Simulation summary

According to r2SCAN meta-GGA, a Ga atom (bonded to 4 O; 3.39 Å from the defect) at an O vacancy holding two H (charge +2; as one H on metal and a hydroxyl; the missing O was bonded to 2 Ga and 1 Zn; nearest metals Ga at 1.8 Å, Zn at 2.2 Å, Ga at 2.9 Å, Zn at 3.1 Å and Ga at 3.2 Å) in amorphous Ga-Zn oxide (Ga:Zn = 1:1) (remark: such values missed their lab check; a learned potential made the glass) has a ⁷¹Ga quadrupolar coupling constant C_Q of -19.0 MHz and a quadrupolar asymmetry of 0.53. According to r2SCAN meta-GGA, a Ga atom (bonded to 5 O; 3.41 Å from the defect) at an O vacancy (charge 0; the missing O was bonded to 3 Ga; nearest metals Ga at 1.4 Å, Ga at 1.7 Å, Ga at 2.8 Å, Ga at 3.1 Å and Ga at 3.3 Å) in amorphous indium gallium oxide with an atomic In:Ga ratio of 1:5 (remark: such values missed their lab check; a learned potential made the glass; includes a lasting rearrangement of the glass) has a ⁷¹Ga quadrupolar coupling constant C_Q of -12.6 MHz and a quadrupolar asymmetry of 0.59. According to r2SCAN meta-GGA, a Ga atom (bonded to 5 O; 2.50 Å from the defect) at interstitial H (charge +1; as a hydroxyl; nearest metals Ga at 2.4 Å, Ga at 2.5 Å, Ga at 2.6 Å, In at 2.8 Å and Zn at 2.8 Å) in amorphous indium gallium zinc oxide with an atomic ratio of In:Ga:Zn = 2:3:1 (remark: such values missed their lab check; a learned potential made the glass) has a ⁷¹Ga quadrupolar coupling constant C_Q of 21.1 MHz and a quadrupolar asymmetry of 0.81. At the HSE06 on r²SCAN geometries level, a Ga atom (bonded to 5 O at 1.85 to 2.06 Å) in amorphous gallium zinc oxide with an atomic Ga:Zn ratio of 5:1 (undefected host, quenched structure no. 3) (remark: such values missed their lab check; a learned potential made the glass; the sign means little, as η is near 1) shows a ⁷¹Ga quadrupolar coupling constant C_Q of -13.8 MHz. At the HSE06 on r²SCAN geometries level, a Ga atom (bonded to 5 O at 1.86 to 2.08 Å) (the lower in coupling of 2 such) in amorphous In-Ga oxide (In:Ga = 1:1) (defect-free, quenched sample 6) (remark: such values missed their lab check; a learned potential made the glass) shows a ⁷¹Ga quadrupolar coupling constant C_Q of -11.9 MHz. At the r2SCAN meta-GGA level, a Ga atom (bonded to 5 O; to 4 O without the defect; 3.21 Å from the defect) at an O vacancy (charge 0; the missing O was bonded to 3 Ga; nearest metals Ga at 1.5 Å, Ga at 1.5 Å, Ga at 2.4 Å, Ga at 3.0 Å and Ga at 3.0 Å) in amorphous indium gallium oxide with an atomic In:Ga ratio of 1:2 (remark: such values missed their lab check; a learned potential made the glass) shows a ⁷¹Ga quadrupolar coupling constant C_Q of -20.1 MHz and a quadrupolar asymmetry of 0.26. According to HSE06 on r²SCAN geometries, a Ga atom (bonded to 5 O; 2.71 Å from the defect) at interstitial H (charge -1; as H on metal; nearest metals Ga at 1.5 Å, Ga at 2.6 Å, Ga at 2.6 Å, Ga at 2.7 Å and Ga at 3.4 Å) in Ga2O3 in the amorphous state (remark: such values missed their lab check; a learned potential made the glass; usually not the lowest form at this charge) has a ⁷¹Ga quadrupolar coupling constant C_Q of 15.6 MHz. At the r2SCAN meta-GGA level, a Ga atom (bonded to 4 O; to 5 O without the defect; 2.39 Å from the defect) at an O vacancy holding one H (charge +1; as H on metal; the missing O was bonded to 3 Ga and 1 Zn; nearest metals Ga at 1.8 Å, Ga at 2.0 Å, Ga at 2.4 Å, Zn at 2.6 Å and Ga at 3.6 Å) in amorphous In-Ga-Zn oxide (In:Ga:Zn = 1:4:1) (remark: such values missed their lab check; a learned potential made the glass) shows a ⁷¹Ga quadrupolar coupling constant C_Q of 12.1 MHz and a quadrupolar asymmetry of 0.60. According to LAK on r²SCAN geometries, a Ga atom (bonded to 5 O; to 4 O without the defect; 2.43 Å from the defect) at interstitial H (charge -1; as a hydroxyl; nearest metals Ga at 2.4 Å, Ga at 2.4 Å, Ga at 2.7 Å, Zn at 2.8 Å and Ga at 3.1 Å) in amorphous Ga-Zn oxide (Ga:Zn = 2:1) (remark: such values missed their lab check; a learned potential made the glass; metals trap two of the electrons; includes a lasting rearrangement of the glass) has a ⁷¹Ga quadrupolar coupling constant C_Q of -11.6 MHz. According to r2SCAN meta-GGA, a Ga atom (bonded to 4 O; 2.94 Å from the defect) at an O vacancy holding one H (charge -1; as H on metal; the missing O was bonded to 2 In, 1 Ga and 1 Zn; nearest metals Zn at 2.0 Å, In at 2.2 Å, In at 2.3 Å, Ga at 2.5 Å and Ga at 3.3 Å) in amorphous indium gallium zinc oxide with an atomic ratio of In:Ga:Zn = 4:1:1 (remark: such values missed their lab check; a learned potential made the glass; it may ionize in a larger cell; metals trap two of the electrons, and in HSE06 such forms are almost never as stable as charge +1) has a ⁷¹Ga quadrupolar coupling constant C_Q of 14.5 MHz and a quadrupolar asymmetry of 0.49. According to HSE06 on r²SCAN geometries, a Ga atom (bonded to 4 O; 3.81 Å from the defect) at an O vacancy (charge +2; the missing O was bonded to 1 Ga and 2 Zn; nearest metals Zn at 2.1 Å, Zn at 2.1 Å, Ga at 2.5 Å, Zn at 2.9 Å and Zn at 3.3 Å) in amorphous gallium zinc oxide with an atomic Ga:Zn ratio of 1:2 (remark: such values missed their lab check; a learned potential made the glass; includes a lasting rearrangement of the glass) has a ⁷¹Ga quadrupolar coupling constant C_Q of 11.4 MHz. According to HSE06 on r²SCAN geometries, a Ga atom (bonded to 5 O; to 6 O without the defect; 2.36 Å from the defect) at an O vacancy holding two H (charge +2; as one H on metal and a hydroxyl; the missing O was bonded to 2 Ga and 1 Zn; nearest metals Ga at 1.7 Å, Zn at 2.1 Å, Ga at 2.9 Å, Ga at 3.1 Å and Zn at 3.3 Å) in amorphous indium gallium zinc oxide with an atomic ratio of In:Ga:Zn = 1:2:1 (remark: such values missed their lab check; a learned potential made the glass; includes a lasting rearrangement of the glass) has a ⁷¹Ga quadrupolar coupling constant C_Q of 8.6 MHz. At the LAK on r²SCAN geometries level, a Ga atom (with a share of the trapped electrons; neighbours O at 1.91, 1.93 and 1.97 Å; nearest metal Zn at 2.42 Å; 3.77 Å from the defect) at interstitial H (charge -1; as a hydroxyl; nearest metals Zn at 2.5 Å, In at 2.6 Å, In at 2.7 Å, In at 2.7 Å and In at 2.7 Å) in amorphous phase of InGaZnO4 (3 K/ps quench) (remark: such values missed their lab check; a learned potential made the glass; metals trap two of the electrons, and in HSE06 such forms are almost never as stable as charge +1; includes a lasting rearrangement of the glass) shows a ⁷¹Ga quadrupolar coupling constant C_Q of -25.3 MHz and a quadrupolar asymmetry of 0.62. At the r2SCAN meta-GGA level, a Ga atom (bonded to 4 O; 3.24 Å from the defect) at an O vacancy with one H 2.1 Å away (charge -1; as H on metal; the missing O was bonded to 1 In, 1 Ga and 1 Zn; the metals nearest to the vacant site are Zn at 1.5 Å, Ga at 1.6 Å, In at 2.4 Å, Ga at 3.1 Å and Zn at 3.3 Å) in amorphous In-Ga-Zn oxide (In:Ga:Zn = 1:3:2) (remark: such values missed their lab check; a learned potential made the glass; the structure isn't a minimum in HSE06; metals trap two of the electrons, and in HSE06 such forms are almost never as stable as charge +1) shows a ⁷¹Ga quadrupolar coupling constant C_Q of -19.8 MHz and a quadrupolar asymmetry of 0.71. According to HSE06 on r²SCAN geometries, a Ga atom (bonded to 4 O; to 5 O without the defect; 3.00 Å from the defect) at interstitial H (charge -1; as a hydroxyl; nearest metals Ga at 2.4 Å, In at 2.7 Å, Ga at 2.8 Å, Ga at 3.0 Å and Ga at 3.0 Å) in amorphous indium gallium zinc oxide with an atomic ratio of In:Ga:Zn = 3:2:1 (remark: such values missed their lab check; a learned potential made the glass; metals trap two of the electrons, and in HSE06 such forms are almost never as stable as charge +1) has a ⁷¹Ga quadrupolar coupling constant C_Q of 24.2 MHz. According to HSE06 on r²SCAN geometries, a Ga atom (bonded to 4 O; 3.46 Å from the defect) at an O vacancy (charge +2; the missing O was bonded to 1 In and 3 Zn; nearest metals Zn at 1.8 Å, Zn at 2.0 Å, Zn at 2.2 Å, In at 2.4 Å and Ga at 3.5 Å) in amorphous indium gallium zinc oxide with an atomic ratio of In:Ga:Zn = 1:1:4 (remark: such values missed their lab check; a learned potential made the glass) has a ⁷¹Ga quadrupolar coupling constant C_Q of 10.1 MHz. According to LAK on r²SCAN geometries, a Ga atom (bonded to 4 O; 2.40 Å from the defect) at interstitial H (charge -1; as H on metal; nearest metals In at 1.8 Å, In at 2.0 Å, Ga at 2.4 Å, Ga at 3.3 Å and Ga at 3.6 Å) in amorphous In-Ga oxide (In:Ga = 2:1) (remark: such values missed their lab check; a learned potential made the glass; usually not the lowest form at this charge) has a ⁷¹Ga quadrupolar coupling constant C_Q of -8.5 MHz. At the HSE06 on r²SCAN geometries level, a Ga atom (bonded to 4 O; 3.55 Å from the defect) at interstitial H (charge +1; as a hydroxyl; nearest metals Ga at 2.2 Å, Zn at 2.3 Å, Zn at 2.3 Å, Zn at 2.7 Å and Zn at 2.8 Å) in amorphous indium gallium zinc oxide with an atomic ratio of In:Ga:Zn = 1:3:6 (remark: such values missed their lab check; a learned potential made the glass; includes a lasting rearrangement of the glass) shows a ⁷¹Ga quadrupolar coupling constant C_Q of 17.8 MHz. According to r2SCAN meta-GGA, a Ga atom (bonded to 5 O; 3.76 Å from the defect) at interstitial H (charge -1; as a hydroxyl; nearest metals Zn at 2.3 Å, In at 2.5 Å, Zn at 2.6 Å, In at 2.8 Å and In at 2.8 Å) in amorphous In-Ga-Zn oxide (In:Ga:Zn = 2:1:3) (remark: such values missed their lab check; a learned potential made the glass; it may ionize in a larger cell; metals trap two of the electrons, and in HSE06 such forms are almost never as stable as charge +1) has a ⁷¹Ga quadrupolar coupling constant C_Q of 10.4 MHz and a quadrupolar asymmetry of 0.66. According to r2SCAN meta-GGA, a Ga atom (bonded to 5 O at 1.84 to 2.02 Å) in amorphous indium gallium zinc oxide with an atomic ratio of In:Ga:Zn = 3:1:1 (undefected host, quenched structure no. 8) (remark: such values missed their lab check; a learned potential made the glass) has a ⁷¹Ga quadrupolar coupling constant C_Q of 12.8 MHz and a quadrupolar asymmetry of 0.74. According to HSE06 on r²SCAN geometries, a Ga atom (bonded to 4 O; to 5 O without the defect; 1.84 Å from the defect) at an O vacancy (charge 0; the missing O was bonded to 3 In and 1 Ga; nearest metals In at 1.5 Å, Ga at 1.8 Å, In at 2.3 Å, In at 2.4 Å and Zn at 3.0 Å) in amorphous In-Ga-Zn oxide (In:Ga:Zn = 3:1:2) (remark: such values missed their lab check; a learned potential made the glass; it may ionize in a larger cell; the sign means little, as η is near 1) has a ⁷¹Ga quadrupolar coupling constant C_Q of -13.6 MHz. At the LAK on r²SCAN geometries level, a Ga atom (bonded to 4 O; 3.68 Å from the defect) at an O vacancy holding one H (charge -1; as H on metal; the missing O was bonded to 3 In and 1 Ga; nearest metals In at 2.1 Å, In at 2.2 Å, Ga at 2.5 Å, In at 2.7 Å and In at 3.6 Å) in amorphous In-Ga oxide (In:Ga = 3:1) (remark: such values missed their lab check; a learned potential made the glass; it may ionize in a larger cell; metals trap two of the electrons, and in HSE06 such forms are almost never as stable as charge +1) shows a ⁷¹Ga quadrupolar coupling constant C_Q of 17.5 MHz. At the HSE06 on r²SCAN geometries level, a Ga atom (bonded to 4 O; 3.49 Å from the defect) at an O vacancy (charge 0; the missing O was bonded to 3 In and 1 Zn; nearest metals In at 1.8 Å, Zn at 2.1 Å, In at 2.3 Å, In at 2.3 Å and Ga at 3.3 Å) in amorphous In-Ga-Zn oxide (In:Ga:Zn = 2:1:1) (remark: such values missed their lab check; a learned potential made the glass) shows a ⁷¹Ga quadrupolar coupling constant C_Q of 18.4 MHz.